[r2SCAN+rVV10] Ti_6 cluster supported on a MoS2 monolayer, lowest form found, unreacted with the surface (remark: this method missed its lab check; the intact adatom is only metastable; rests on an intact structure that is metastable against reacting with the surface): energy gain per atom on clustering of isolated adatoms (positive if clustering is favorable) = 1.17 eV, ΔE for detaching one adatom to infinite separation on the surface = 1.47 eV
[RPBE] Nb_4 cluster adsorbed on Ir(111), lowest form found, unreacted with the surface (remark: the same calculation in r2SCAN+rVV10 missed its lab check): energy gain per atom on clustering of isolated adatoms (positive if clustering is favorable) = -0.35 eV, ΔE for detaching one adatom to infinite separation on the surface = -0.41 eV, E_form per atom (vs. bulk metal) = 0.16 eV, energy released per atom on forming the adsorbed cluster from free gas-phase atoms (positive if exothermic) = 6.23 eV, binding energy relative to separate adsorbed clusters of 2 and 2 atoms (positive if bound) = -0.41 eV
[RPBE] In_n (n = 4) on O-precovered Mo(110) (½ ML O in threefold hollows, 2×1 periodicity), lowest form found, unreacted with the surface (remark: the same calculation in r2SCAN+rVV10 missed its lab check): energy gain per atom on clustering of isolated adatoms (positive if clustering is favorable) = -0.02 eV, ΔE for detaching one adatom to infinite separation on the surface = -0.12 eV, energy released per atom on forming the adsorbed cluster from free gas-phase atoms (positive if exothermic) = 2.02 eV, binding energy relative to separate adsorbed clusters of 2 and 2 atoms (positive if bound) = -0.17 eV
[r2SCAN+rVV10] Mn_2 on unpassivated Si(100) p(2×2) (buckled-dimer reconstruction), lowest form found, unreacted with the surface (remark: this method missed its lab check; the intact adatom is only metastable): energy gain per atom on clustering of isolated adatoms (positive if clustering is favorable) = 0.10 eV, ΔE for detaching one adatom to infinite separation on the surface = 0.21 eV
[PBEsol] a 5-atom Sn cluster on monolayer MoSe2, lowest form found, unreacted with the surface (remark: the same calculation in r2SCAN+rVV10 missed its lab check): energy gain per atom on clustering of isolated adatoms (positive if clustering is favorable) = 1.70 eV, ΔE for detaching one adatom to infinite separation on the surface = 2.35 eV, binding energy relative to separate adsorbed clusters of 3 and 2 atoms (positive if bound) = 2.68 eV
[rev-vdW-DF2] Ru_4 cluster on the clean GaN(10-10) surface, lowest form found, unreacted with the surface (remark: the same calculation in r2SCAN+rVV10 missed its lab check; the intact adatom is only metastable; a larger cell may hold a lower, longer shape): energy gain per atom on clustering of isolated adatoms (positive if clustering is favorable) = 1.60 eV, ΔE for detaching one adatom to infinite separation on the surface = 2.94 eV
[r2SCAN+rVV10] adsorbed Al_4 cluster on the clean (001) surface of C54-type TiSi2, lowest form found, unreacted with the surface (remark: this method missed its lab check; rests on an intact structure that is metastable against reacting with the surface; the thin slab distorts; the surface is metastable, as it has a lower form): energy gain per atom on clustering of isolated adatoms (positive if clustering is favorable) = 0.42 eV, ΔE for detaching one adatom to infinite separation on the surface = 0.45 eV
[PBEsol] supported Pd_6 cluster on the θ-TaN(0001) surface with a complete NH layer in the next N positions, lowest form found, unreacted with the surface (remark: the same calculation in r2SCAN+rVV10 missed its lab check; a larger cell may hold a lower, longer shape; an idealized termination): energy gain per atom on clustering of isolated adatoms (positive if clustering is favorable) = 1.29 eV, ΔE for detaching one adatom to infinite separation on the surface = 1.82 eV, E_form per atom (vs. bulk metal) = 1.85 eV, energy released per atom on forming the adsorbed cluster from free gas-phase atoms (positive if exothermic) = 2.60 eV, binding energy relative to separate adsorbed clusters of 3 and 3 atoms (positive if bound) = 3.12 eV
[r2SCAN+rVV10] Ti_3 on clean β-Mo2N(001), lowest form found, unreacted with the surface (remark: this method missed its lab check; the slab's magnetism may be an artefact): energy gain per atom on clustering of isolated adatoms (positive if clustering is favorable) = 0.39 eV
[RPBE] Nb_2 cluster adsorbed on Ag(111), lowest form found, unreacted with the surface (remark: the same calculation in r2SCAN+rVV10 missed its lab check): energy gain per atom on clustering of isolated adatoms (positive if clustering is favorable) = 1.60 eV, ΔE for detaching one adatom to infinite separation on the surface = 3.20 eV, E_form per atom (vs. bulk metal) = 2.64 eV, energy released per atom on forming the adsorbed cluster from free gas-phase atoms (positive if exothermic) = 3.75 eV
[PBEsol] Sn_2 cluster on the clean TaC(100) surface, lowest form found, unreacted with the surface (remark: the same calculation in r2SCAN+rVV10 missed its lab check): energy gain per atom on clustering of isolated adatoms (positive if clustering is favorable) = 0.08 eV, ΔE for detaching one adatom to infinite separation on the surface = 0.16 eV
[r2SCAN+rVV10] a 3-atom Sb cluster on bare TiC(100), lowest form found, unreacted with the surface (remark: this method missed its lab check): energy gain per atom on clustering of isolated adatoms (positive if clustering is favorable) = 0.53 eV, ΔE for detaching one adatom to infinite separation on the surface = 0.49 eV, energy released per atom on forming the adsorbed cluster from free gas-phase atoms (positive if exothermic) = 3.24 eV
[rev-vdW-DF2] Nb_3 cluster on the clean MgO(100) surface, lowest form found, unreacted with the surface (remark: the same calculation in r2SCAN+rVV10 missed its lab check): energy gain per atom on clustering of isolated adatoms (positive if clustering is favorable) = 2.44 eV, ΔE for detaching one adatom to infinite separation on the surface = 2.99 eV, E_form per atom (vs. bulk metal) = 3.25 eV
[PBEsol] Ag_6 cluster on the clean RuO2(110) surface, lowest form found, unreacted with the surface (remark: the same calculation in r2SCAN+rVV10 missed its lab check; the slab's magnetism may be an artefact): energy gain per atom on clustering of isolated adatoms (positive if clustering is favorable) = 0.79 eV, ΔE for detaching one adatom to infinite separation on the surface = 0.70 eV, E_form per atom (vs. bulk metal) = 0.66 eV, energy released per atom on forming the adsorbed cluster from free gas-phase atoms (positive if exothermic) = 2.43 eV, binding energy relative to separate adsorbed clusters of 4 and 2 atoms (positive if bound) = 0.63 eV, binding energy relative to separate adsorbed clusters of 3 and 3 atoms (positive if bound) = 0.82 eV
[RPBE] Mg_3 on clean W-terminated WC(0001), lowest form found, unreacted with the surface (remark: the same calculation in r2SCAN+rVV10 missed its lab check; a much lower form may have been missed; the program warned about an electronic state; the heaped form may be barely stable, or a saddle): energy gain per atom on clustering of isolated adatoms (positive if clustering is favorable) = 0.21 eV, ΔE for detaching one adatom to infinite separation on the surface = 0.34 eV, E_form per atom (vs. bulk metal) = -0.16 eV, energy released per atom on forming the adsorbed cluster from free gas-phase atoms (positive if exothermic) = 1.49 eV
[HSE06+D3(BJ)//r2SCAN+rVV10] 1T-SnS2-monolayer-supported Mo4 cluster, lowest form found, unreacted with the surface (remark: the same calculation in r2SCAN+rVV10 missed its lab check; rests on an intact structure that is metastable against reacting with the surface): energy gain per atom on clustering of isolated adatoms (positive if clustering is favorable) = -0.42 eV
[r2SCAN+rVV10] Mo_6 cluster on the bare (0001) surface of hexagonal La2O3, lowest form found, unreacted with the surface (remark: this method missed its lab check): energy gain per atom on clustering of isolated adatoms (positive if clustering is favorable) = 2.75 eV, ΔE for detaching one adatom to infinite separation on the surface = 3.81 eV, E_form per atom (vs. bulk metal) = 2.43 eV, energy released per atom on forming the adsorbed cluster from free gas-phase atoms (positive if exothermic) = 3.56 eV, binding energy relative to separate adsorbed clusters of 4 and 2 atoms (positive if bound) = 3.69 eV, binding energy relative to separate adsorbed clusters of 3 and 3 atoms (positive if bound) = 3.70 eV
[PBEsol] 5-atom Mg nanocluster on the (101) face of α-cristobalite SiO2 carrying 2.4 Me3SiO groups/nm² and 2.4 OH groups/nm², lowest form found, unreacted with the surface (remark: the same calculation in r2SCAN+rVV10 missed its lab check; an atom lies within the surface; may include a change of the surface itself; includes the cost of raising sunken adatoms to the surface; rests on an intact structure that is metastable against reacting with the surface): energy gain per atom on clustering of isolated adatoms (positive if clustering is favorable) = 0.40 eV
[PBEsol] Pd_5 cluster adsorbed on Pt(111), lowest form found, unreacted with the surface (remark: the same calculation in r2SCAN+rVV10 missed its lab check): energy gain per atom on clustering of isolated adatoms (positive if clustering is favorable) = 0.30 eV, ΔE for detaching one adatom to infinite separation on the surface = 0.50 eV, E_form per atom (vs. bulk metal) = 0.48 eV, energy released per atom on forming the adsorbed cluster from free gas-phase atoms (positive if exothermic) = 3.97 eV, binding energy relative to separate adsorbed clusters of 3 and 2 atoms (positive if bound) = 0.71 eV
[rev-vdW-DF2] a 4-atom Pt cluster on β-Si3N4(10-10) with 4.5 NH2 and 4.5 NH per nm², lowest form found, unreacted with the surface (remark: the same calculation in r2SCAN+rVV10 missed its lab check; an atom lies within the surface; rests on an intact structure that is metastable against reacting with the surface): energy gain per atom on clustering of isolated adatoms (positive if clustering is favorable) = 1.28 eV
[PBEsol] Bi_4 cluster on the clean GaAs(110) surface, lowest form found, unreacted with the surface (remark: the same calculation in r2SCAN+rVV10 missed its lab check): energy gain per atom on clustering of isolated adatoms (positive if clustering is favorable) = 0.77 eV, ΔE for detaching one adatom to infinite separation on the surface = 1.69 eV, energy released per atom on forming the adsorbed cluster from free gas-phase atoms (positive if exothermic) = 2.90 eV, binding energy relative to separate adsorbed clusters of 2 and 2 atoms (positive if bound) = 1.77 eV
[rev-vdW-DF2] a 3-atom Au cluster on monolayer 1T-PtSe2, lowest form found, unreacted with the surface (remark: the same calculation in r2SCAN+rVV10 missed its lab check): energy gain per atom on clustering of isolated adatoms (positive if clustering is favorable) = 0.61 eV, ΔE for detaching one adatom to infinite separation on the surface = 1.05 eV, E_form per atom (vs. bulk metal) = 1.28 eV, energy released per atom on forming the adsorbed cluster from free gas-phase atoms (positive if exothermic) = 2.09 eV
[RPBE] Zn_4 cluster adsorbed on Cu(100), lowest form found, unreacted with the surface (remark: the same calculation in r2SCAN+rVV10 missed its lab check; a larger cell may hold a lower, longer shape): energy gain per atom on clustering of isolated adatoms (positive if clustering is favorable) = 0.06 eV, ΔE for detaching one adatom to infinite separation on the surface = 0.06 eV, E_form per atom (vs. bulk metal) = -0.16 eV, energy released per atom on forming the adsorbed cluster from free gas-phase atoms (positive if exothermic) = 0.90 eV, binding energy relative to separate adsorbed clusters of 2 and 2 atoms (positive if bound) = 0.07 eV
[PBEsol] Ta_3 on unpassivated Ge(100) p(2×2) (buckled-dimer reconstruction), lowest form found, including any reaction with the surface (remark: the same calculation in r2SCAN+rVV10 missed its lab check; may include a change of the surface itself; an atom lies within the surface; the lowest form lies wholly beneath the top layer; it reacts with the surface, and a lower structure may well be missing): energy gain per atom on clustering of isolated adatoms (positive if clustering is favorable) = 0.02 eV